Simulation summary

## molybdic oxide (MoO3) (P6_3, #173)
hybrid DFT (HSE06) results
formation enthalpy: -1.80 eV/atom
experiment: MoO3 (MoO3 type, Pnma): formation enthalpy = -745.6 kJ/mol (298 K)

## AcRu2P2 (I4/mmm)
DFT (r2SCAN) results
cell volume per atom: 18.8 Å³/atom

## Lu2ZrO3F4 (Cm, #8)
DFT (r2SCAN) results
cell volume per atom: 11.5 Å³/atom

## MnSb2F12 (P-1, #2)
DFT-PBE results
highest magnetic moment on any atom: 4.18 μ_B
net magnetization: 0.00 T
FM stabilisation energy against the most favourable competing order: -10 meV per magnetic atom

## SrHfF6 (R-3m, #166)
DD-r2SCANH with spin-orbit coupling results
calculated E_gap: 12.29 eV

## lithium orthomolybdate (Li2MoO4) (Fddd, #70), no spin
DFT (r2SCAN) results
D_calc: 2.68 g/cm^3
cohesive energy E_c: 5.16 eV/atom
experiment: Li2MoO4 (R-3): density = 3.03 g/cm³ (single crystal)

## TiPO3F3 (P2_1/c, #14)
r2SCAN+rVV10 results
calculated E_gap: 3.55 eV

## LaTh2H6 (P-3m1, #164)
r2SCAN+rVV10 results
magnetization M: 0.00 μB/atom